First-principles data

- Co$_2$RhNiAgAl$_5$ [Amm2]: LDA (remark: doubtful: it includes the strain energy of another functional's geometry) mixing energy relative to Co$_2$RhNi$_2$Al$_5$ and Co$_2$RhAg$_2$Al$_5$ in the Amm2 structure 4.855 meV per atom